| crystal | symmetry | case | functional | remark | energy of formation [eV] |
|---|---|---|---|---|---|
| Rb4MoS4 | P-43m | neutral V_S, relative to the pure elements, supercell of 36 atoms | PET-OMat-S+D3(BJ) (machine-learned potential) | - | 3.49 |
| MgZn6O7 | R3 | neutral V_Zn (site 1 of 2), relative to the pure elements, supercell of 28 atoms | AM05 | doubtful: it includes the strain energy of another functional's geometry | 5.54 |
| ScIr6Si4 | P-6m2 | neutral Ir vacancy (4-fold site), 33-atom cell, from the pure elements | MACE-MPA-0 (machine-learned potential) | - | 1.29 |
| Ba3YHf2O9 | P-3m1 | neutral V_Ba (site 2 of 2), relative to the pure elements, supercell of 30 atoms | DFT (r2SCAN) | - | 9.92 |
| Cu2HgSnS2Se2 | C2 | neutral Sn_Hg, relative to the pure elements, supercell of 32 atoms | r2SCAN+D3(BJ)+SOC | doubtful: it includes the strain energy of another functional's geometry | 0.57 |
| La3Pt7Ag2 | C2/m | neutral V_Pt (7-fold site), relative to the pure elements, supercell of 36 atoms | DFT (r2SCAN) | - | 2.02 |
| AgAlSiTe4 | I-4 | neutral Te_Ag, relative to the pure elements, supercell of 35 atoms | hybrid DFT (HSE06) | doubtful: it includes the strain energy of another functional's geometry | 2.26 |
| Hf6ZrC3N4 | C2/m | neutral V_C (site 1 of 2), relative to the pure elements, supercell of 42 atoms | DFT-PBEsol | - | 1.61 |
| Zr3IrRh2Zn3 | P31m | neutral V_Rh, relative to the pure elements, supercell of 27 atoms | DFT (r2SCAN) | - | 2.61 |
| ScZnGaO4 | R3m | neutral Zn vacancy, 28-atom cell, from the pure elements | vdW-DF-C09 | doubtful: it includes the strain energy of another functional's geometry | 6.45 |
| K2Li2PbO4 | C2/m | neutral V_Li, relative to the pure elements, supercell of 27 atoms | DFT-PBEsol | - | 4.11 |
| FePtCu | Imm2 | neutral Pt vacancy, 27-atom cell, from the pure elements | r2SCAN+rVV10 | doubtful: it includes the strain energy of another functional's geometry | 2.46 |